At the HISS level, Li2GeF6 (space group P321, no. 150) shows a calculated Eg (direct) of 10.43 eV.

At the DFT (r2SCAN) level, Ag2Li2TiS4 (space group I-42m, no. 121) (+2% strain applied along the [001] axis) shows a calculated Eg (direct) of 2.351 eV.

According to DD-RSH-CAM, GaSeS (space group P-1, no. 2) has a calculated Eg (direct) of 2.064 eV.

According to hybrid DFT (HSE06), La2O3 (space group Pnma) has a calculated Eg (direct) of 4.118 eV. Measurements on La2O3 (C-form, Ia-3) find an optical gap of 5.6 eV (film, onset of strong absorption, UV absorption edge).

According to DD-r²SCANH, CSe2 (space group P42/mnm) (at 2 GPa) has a calculated Eg (direct) of 2.882 eV.

At the DFT (r2SCAN) level, NaLa2TlS4 (space group P2/m, no. 10) shows a calculated Eg (direct) of 2.367 eV.

According to DFT-PBEsol, Y2ZnSnN4 (space group Pm, no. 6) (remark: doubtful: the gap is so narrow that the bands may be crossed or inverted) has a calculated Eg (direct) of 0.146 eV.

At the LC-ωPBE level, Al2NP (space group R3m) (at 6 GPa) (remark: doubtful) shows a calculated Eg (direct) of 5.324 eV.

At the hybrid DFT (HSE06) level, MnZrO3 (space group R3c) (+0.75% biaxial strain in the (0001) plane) shows a calculated Eg (direct) of 4.536 eV and a largest atomic spin magnetic moment of 4.535 Bohr magnetons.

At the hybrid DFT (HSE06) level, Ba4CaTe5 (space group R-3m) shows a calculated Eg (direct) of 2.805 eV.

According to DFT (r2SCAN), Al2SSe2 (space group I4_1md, no. 109) (-1.2% strain applied along the [110] axis) has a calculated Eg (direct) of 3.123 eV.

At the HSEsol level, C6H3Cl3 (space group C2/c) (at 3 GPa) shows a calculated Eg (direct) of 4.243 eV and a directionally averaged hole effective mass (harmonic mean) of 1.409 mₑ.

At the HSE06+D3 level, Sb2Se2Te (space group R-3m, no. 166) (+1% strain applied along the [0001] axis) shows a calculated Eg (direct) of 0.929 eV, a strain energy of 0.151 meV per atom and a uniaxial stress (tension positive) of 0.223 GPa.

According to LAK, LiVPtZn (space group F-43m, no. 216) has a calculated Eg (direct) of 0.614 eV.

According to hybrid DFT (HSE06), Hf4N2O5 (space group I4cm, no. 108) (remark: doubtful: two programs disagree under PBEsol) has a calculated Eg (direct) of 4.230 eV.

At the HSE06@PBE level, hexagonal K3Bi (space group P6_3/mmc, no. 194) (P = 1 GPa) shows a calculated Eg (direct) of 0.747 eV.